{"formula": "Au₃Ge₂Sn₂", "sg": "C2/m", "case": "(001) slab, 6.2 Å film", "xc": "rev-vdW-DF2", "WF [eV]": 4.28}
{"formula": "ordered Sn₀.₂Ge₀.₈Te", "sg": "Cm", "case": "(010) slab, 4.2 Å film", "xc": "GGA-PBEsol", "mean NN distance [angstrom]": 2.778, "height difference between the highest and lowest nuclei in the film [angstrom]": 2.357, "shortest interatomic distance d_min [angstrom]": 2.755}
{"formula": "ordered HfS₀.₂Se₁.₈", "sg": "Cm", "xc": "PET-OMat-S+D3(BJ) (machine-learned potential)", "remark": "without LO-TO splitting", "highest Γ-point phonon frequency [cm⁻¹]": 291}
{"formula": "Ag9Cu", "sg": "P4/mmm", "xc": "PET-OMAD-S (machine-learned potential)", "remark": "without LO-TO splitting", "highest Γ-point phonon frequency [cm⁻¹]": 200}
{"formula": "LaMnP₂Ru", "sg": "I4̄m2", "case": "(100) slab, 8.0 Å film", "xc": "PBEsol+DMFT", "maximum dynamically screened moment of a d shell in the paramagnetic state [μ_B]": 2.701, "largest instantaneous d-shell magnetic moment [μ_B]": 3.030}
{"formula": "BaGaPdSr", "sg": "R3m", "case": "(112̄0) slab, 6.7 Å film", "xc": "HSE", "remark": "doubtful: it includes the strain energy of another functional's geometry", "specific surface energy [J m⁻²]": 0.53}
{"formula": "C₃NH₅Br", "sg": "P1̄", "case": "freestanding sheet, 2 layers", "xc": "rVV10", "remark": "doubtful", "electron effective mass m* [m0]": 2.87}
{"formula": "RuAl2", "sg": "Fddd", "case": "(010) surface, 12.0 Å film", "xc": "MACE-MPA-0 (machine-learned potential)", "specific surface energy [J m⁻²]": 1.97}